the reaction Ru(acac)2(CO)2* → Ru(CH3C(O)CC(CH3)O)(acac)(CO)2* + H* on Al-terminated RuAl(100) precovered with 1.9 acac per nm², 1.61 nm² cell, acac: acetylacetonate
functional: rev-vdW-DF2
remark: this method missed its lab check on clean surfaces' barriers; an adsorbed state may be short-lived
intrinsic activation energy of the surface step, from the adsorbed reactant: 0.64 eV

the reaction CH3CH2OH* → CH3CHOH* + H* on Ir(111) precovered with 7.8 Cl per nm², 1.03 nm² cell
functional: RPBE//rev-vdW-DF2
remark: the layer rearranges into a higher form than its reference, and a lower one may exist; the search may have missed a lower arrangement of the layer; the barrier may be too low, as DFT didn't follow the whole path; the reactant is unbound in this method, so this means little; the top lies below the separated reactants or products
intrinsic activation energy of the surface step, from the adsorbed reactant: 0.97 eV

the reaction CH2OH* → CH2* + OH* on Si-terminated ZrSi2(021) (axes c < a < b)
functional: rev-vdW-DF2
remark: this method missed its lab check
intrinsic activation energy of the surface step, from the adsorbed reactant: 1.04 eV

reaction HCl* → Cl* + H* on Si-terminated MnP-type RhSi(011) (axes b < a < c) precovered with 8.8 Cl per nm², 1.58 nm² surface supercell
functional: r2SCAN+rVV10//rev-vdW-DF2
remark: the same calculation in rev-vdW-DF2 missed its lab check on clean surfaces' barriers; the saddle has no imaginary mode on a rigid slab
intrinsic activation energy of the surface step, from the adsorbed reactant: 0.48 eV
E_a,rev (from separately adsorbed products): 1.14 eV